Calculated properties

Q: What does r²SCAN+rVV10 give for the band of the antisymmetric C-H stretch of CH3 bonded to N (the highest in wavenumber of 3 such; one mode per cell) at the reacting site after the step SiMe3(NMe2) → SiMe3* + NMe2* on adsorbate-free β-Si3N4(0001) surface (supercell cross-section 1.5 nm²) (remark: the product may have lower forms)?
A: The mean bond distance of the stretching bonds is 1.088 Å and the Cartesian harmonic force constant k coupling the two atoms along their bond is 30.7 eV/Å².

Task: estimate the r²SCAN + a Boltzmann size-effect model result for LuCu2 (space group #74) ((101) surface orientation, in-plane transport direction orthogonal to [11-1], no grain boundaries, purely diffuse surface scattering) (remark: not checked against measurements; its bulk resistivity comes from a calculation that missed its lab check).
Answer: resistivity of a 5 nm wide square wire at 295 K 51.4 μΩ cm, resistivity of a 10 nm wide square wire at 295 K 36.1 μΩ cm and resistivity of a 20 nm wide square wire at 295 K 28.5 μΩ cm

Q: What does PBEsol ΔSCF on r²SCAN+rVV10 geometries give for an O atom (in a molecule with no bond to the surface; bonded to C and Sb; accepting an H bond from O; one of 3 alike) of intact adsorbed Sb(OEt)3 on hydroxylated α-cristobalite SiO2(101) (single silanols, 4.9 OH/nm²) (areal coverage of 0.61 per square nanometer) (remark: its lab check passed, but had no case like this; less sure, as electrons probably drifted into a level that the hole pulls down)?
A: The O 1s BE (vs. E_vac of the adsorbate-free surface, one-point calibration to experiment) is 537.25 eV and the O 1s chemical shift referenced to the substrate's own O 1s line is -0.69 eV.

Q: What does RPBE//r²SCAN+rVV10 give for the reaction Ge-H* + BCl3 → Ge-Cl* + BHCl2 (ligand's swap with surface hydrogen) on Ge(100)-(2×1), with one H on each dimer atom (1.28 nm² cell) (remark: not checked against measurements)?
A: The barrier height referenced to the adsorbed state is 0.41 eV, the TS energy vs. separated reactants is 0.91 eV, the reverse barrier from the adsorbed products is 0.38 eV and the overall energy barrier including desorption (largest rise from any state to a later one) is 0.91 eV.

Task: estimate the r²SCAN+rVV10 result for the reaction Ge-S + HCl → Ge-Cl + H-S of one molecule with one Ge-S bond in non-crystalline GeS2 (transition state for one 2.34 Å Ge–S bond chosen for a low TS energy, attacked Ge bonded to 2 S, leaving S bonded to 2 Ge with a bond angle of 83°) (remark: a learned potential made the glass).
Answer: imaginary wavenumber ν̃‡ with the spectator glass atoms fixed 385 cm^-1, r(Ge_attacked–S_leaving) 2.51 Å, separation between the Ge under attack and the incoming molecule's Cl 2.65 Å, distance between the attacking molecule's chlorine and the transferring hydrogen 1.56 Å and leaving S–transferred H separation 1.62 Å

Q: What does LAK on r²SCAN geometries give for a Ga atom (neighbours O at 1.81, 1.85, 1.87 and 1.88 Å; nearest metal Ga at 2.81 Å; 2.11 Å from the defect) at an O vacancy (charge +2; the missing O was bonded to 3 Ga; nearest metals Ga at 2.1 Å, Ga at 2.2 Å, Ga at 3.0 Å, Ga at 3.1 Å and Ga at 3.3 Å) in amorphous Ga2O3 (a-Ga2O3) (remark: such values missed their lab check; a learned potential made the glass)?
A: The nuclear quadrupole coupling constant C_Q of ⁷¹Ga is -17.1 MHz and the EFG asymmetry parameter η is 0.83.

Q: What does non-spin-polarized r²SCAN+rVV10//rev-vdW-DF2 in VASP give for the reaction SiF2I2* → SiF2I* + I* on CoSi2(110) (remark: the same calculation in rev-vdW-DF2 missed its lab check; these minima needn't be the lowest)?
A: The forward activation energy from the local minimum immediately preceding the transition state is 0.151 eV and the reverse activation energy relative to the adjacent product-side local minimum is 1.226 eV.

Task: estimate the PBEsol on r²SCAN geometries result for the recoil ejection of ZrCl from the surface of initially bare monoclinic ZrO2(-111), then modified (O replaced by 2 Cl: 3.0 per nm²) (kick along the outward normal to the group ZrCl as a whole with ligands that it shared with its neighbours, which has 4 Zr-O, 1 Zr-Cl and 1 Cl-Zr bonds to the surface and whose Zr lies 2.35 Å below the highest atom, 1.33 nm² cell at 0 K) (remark: not checked against measurements).
Answer: single-point removal energy of neutral ZrCl with no geometry optimization 19.08 eV

Q: What does r²SCAN give for O trapped at a vacancy of B in ZrB2 (space group P6/mmm) (O next to 1 B) (remark: rough, from a coarse k-mesh)?
A: The relaxation volume is 5.2 Å³.

Task: estimate the r²SCAN ΔSCF on HSE06 geometries result for an O atom (bonded to 1 Si at 1.69 Å and 2 Hf at 2.14 to 2.19 Å; 2.7 Å from the defect's centre; 0.1 Å into the monoclinic HfO2 from the interface) at an O vacancy with added N (charge -1; 0.3 Å into the monoclinic HfO2 from the interface) in a stack of amorphous SiO2 with a monoclinic HfO2(001) overlayer (remark: atoms' shifts narrowly missed their lab check; one small model of the interface).
Answer: O 1s XPS chemical shift from the mean line inside the monoclinic HfO2 layer of the defect-free stack 0.50 eV

Q: What does r²SCAN give for an O atom (bonded to 1 In, 1 Ga and 1 Zn; 2.60 Å from the defect) at an O vacancy (charge +2; the missing O was bonded to 1 In and 3 Zn; nearest metals Zn at 1.8 Å, Zn at 2.0 Å, Zn at 2.2 Å, In at 2.4 Å and Ga at 3.5 Å) in amorphous In-Ga-Zn oxide (In:Ga:Zn = 1:1:4) (remark: not checked against measurements; a learned potential made the glass; without the cell's charged background, about 0.2 eV higher per unit of positive charge; with the core hole its sign may differ)?
A: The O 1s BE shift (initial state only) vs. mean O BE of the defect-free film is -0.13 eV and the initial-state chemical shift of the O 1s XPS binding energy from the same atom's defect-free value is 0.33 eV.

Task: estimate the harmonic transition-state theory on rev-vdW-DF2 result for SiH4* → SiH3* + H* on Cl-precovered, Si-terminated Mo3Si(110) (8.9 Cl/nm²) (cell cross-section 1.35 nm^2) (remark: this method missed its lab check on clean surfaces' barriers; the layer rearranges into a higher form than its reference, and a lower one may exist).
Answer: log10(kf/s⁻¹) at 200 °C -1.0, log10(kf/s⁻¹) at 300 °C 0.9, log10(kf/s⁻¹) at 400 °C 2.2, log10 of the backward rate constant in site⁻¹ s⁻¹ at 300 °C and unit coverages 8.3 and log10 of the reactive sticking coefficient at 300 °C, neglecting site blocking by the layer -11.2

Q: What does rev-vdW-DF2 give for Lu on Mo's site in free-standing monolayer 2H-MoS2 (remark: a further charge may be stable)?
A: The lowest-energy charge state for a mid-gap Fermi level is -1 e.

Task: estimate the r²SCAN + one-dimensional multiphonon theory with HSE06 coupling result for Bi on Ga's site in zinc-blende GaAs (space group F-43m) (net spin 0 μB at charge +2 and 1 μB at charge +1) (remark: other routes probably dominate; depends on where the coupling is taken; such values missed their lab check badly, and real capture can be far faster).
Answer: direct multiphonon-emission cross section for valence-band hole capture at 300 K, q = +1 8.2e-19 cm²

Task: estimate the HSE06 ΔSCF on r²SCAN+rVV10 geometries result for a surface O atom (bonded to 3 Hf; 4.7 Å below the adsorbate-free surface's top heavy atom; one of 2 alike) beside intact adsorbed TaCl5 on fluorinated monoclinic HfO2(-111), with 18.3 F per nm² (coverage 0.76 per nm²) (remark: its lab check passed, but had no case like this; the surface is metastable, as it has a lower form; partly dissociated, with a bond stretched by over 18%; a bond of the surface opens).
Answer: O 1s BE (vs. E_vac of the adsorbate-free surface, one-point calibration to experiment) 537.50 eV and O 1s chemical shift referenced to the substrate's own O 1s line -0.44 eV

Q: What does RPBE//r²SCAN+rVV10 give for the reaction GeH4 → GeH3* + H* (dissociative adsorption) on clean (111) surface of Pt (periodic surface cell, 1.07 nm²) (remark: not checked against measurements; its electronic state is in doubt)?
A: The best-site reaction energy, separated reactants to product (best of the sites found) is -0.96 eV.

Task: estimate the r²SCAN result for interstitial H in amorphous In-Hf-Zn oxide (In:Hf:Zn = 3:1:2) (145-atom sample no. 5) (remark: a learned potential made the glass; not checked against measurements; the RPA puts such levels lower in energy).
Answer: position of the (+1/-1) defect level below the bottom of the conduction band (energetically most favourable site for each charge, hydride centres only at -1) -0.78 eV and +1/-1 transition level depth below the conduction band edge, from the global-minimum site of each charge state -0.39 eV

Task: estimate the r²SCAN ΔSCF on r²SCAN+rVV10 geometries result for a Cl atom (in Cl3Ti; bonded to Ti; accepting 2 H bonds from N; one of 2 alike) of the adsorbed product of the step N-H* + TiCl4 → N-TiCl3* + HCl on AlN(10-10) with one NH2 adsorbed at each top-layer Al site and one H at each top-layer N site (areal coverage of 1.08 per square nanometer) (remark: not checked against measurements; the product may have lower forms).
Answer: Cl 2p3/2 binding energy shift relative to Cl bonded to Ti in gas-phase TiCl4 -3.94 eV, Cl 2p3/2 BE shift, initial-state part (reference: Cl bonded to Ti in gas-phase TiCl4) -3.00 eV and screening contribution to the Cl 2p3/2 binding energy shift with respect to Cl bound to Ti in gaseous TiCl4 -0.94 eV

Task: estimate the rev-vdW-DF2 result for an ordered monolayer of the thiol C2H6S (R-SH → RS* + ½ H2, R = ethyl) on adsorbate-free Rh(111) surface (Γ = 5.36 molecules nm⁻², 1/cell) (remark: not checked against measurements).
Answer: per-molecule reaction energy ΔEr (from the uncoated surface and gaseous reactant, ΔEr < 0 favorable) -1.94 eV, energy change per unit area on reaction of the gas with the uncoated surface (negative if energy is released) -10.4 eV/nm² and substrate work function before coating 5.46 eV

Q: What does B3LYP-D4/C-PCM with 12 explicit outer waters give for [TaO(C2H4NO2)2(OH)2]⁻ in aqueous solution (pentagonal bipyramidal, singlet, ligand bound by 2 amine N and 2 carboxyl O; ligand, in any protonation state: glycinate)?
A: The mean tantalum–carboxyl oxygen bond length is 2.125 Å, the mean Ta–N_amine distance is 2.314 Å, the average Ta–O(oxo) bond length is 1.824 Å, the Ta–O(H) bond length (avg.) is 2.057 Å, the hydrogen-bond number NHB (donor: solute, acceptor: outer waters) is 3 and the number of H-bonds accepted by the solute from the outer waters is 9.

Q: What does PBEsol ΔSCF on r²SCAN+rVV10 geometries give for a C atom (bonded to 3 H and N; one of 4 alike) of intact adsorbed Hf(NEtMe)4 on bare C54-TiSi2(001) (coverage 0.64 per nm²) (remark: not checked against measurements; the thin slab distorts; the surface is metastable, as it has a lower form)?
A: The core-level C 1s binding-energy shift (relative to C bonded to 3 H and N in gaseous Hf(NEtMe)4, a mean over 4 such atoms, after adding the adsorbate-free surface's work function) is -1.41 eV.

Q: What does PBEsol on HSE06 geometries give for the S-O pair (S_C–O_i) in 4H-silicon carbide (4H polytype, charge +1, spin 1/2, on the quasi-cubic site of C, about C1 symmetry, nucleus: Si with 4 C at 1.81 to 1.89 Å, 1.81 Å from the atom with the most spin) (remark: this charge is never the stable one; the isotropic part lacks core polarization)?
A: The ²⁹Si a_iso is 21.3 MHz and the A_dip(²⁹Si) (A∥ = A_iso + 2A_dip) is -1.03 MHz.

Task: estimate the r²SCAN on HSE06 geometries result for a vacancy of Ga next to interstitial H in zinc-blende GaP (space group F-43m) (charge 0, spin 1, about C3v symmetry, nucleus: P with 3 Ga at 2.34 to 2.36 Å, with the most spin, mean of 3 alike).
Answer: Voronoi spin population of the atom 0.405 electrons

Q: What does binary-encounter-Bethe (BEB) theory on G0W0 levels//ωB97X-D3(BJ) give for gaseous ZrI3 (name: zirconium triiodide) (remark: not checked against measurements)?
A: The rate coefficient for ionization by electron impact (Maxwell–Boltzmann distribution, k_BT_e = 2 eV) is 1.3e-15 m³/s, the rate coefficient for ionization by electron impact (Maxwell–Boltzmann distribution, k_BT_e = 3 eV) is 8.8e-15 m³/s, the rate coefficient for ionization by electron impact (Maxwell–Boltzmann distribution, k_BT_e = 5 eV) is 4.8e-14 m³/s and the rate coefficient for ionization by electron impact (Maxwell–Boltzmann distribution, k_BT_e = 10 eV) is 2e-13 m³/s.